DFT results

With r2SCAN, we obtain for LaCoPdP2 (P4/nmm) a unit-cell edge length a of 4.160 Å, a unit-cell edge length c of 9.397 Å, a density ρ of 7.478 g/cm3, a mean distance to the closest neighbouring atom of 2.491 Å and a shortest interatomic contact of 2.282 Å.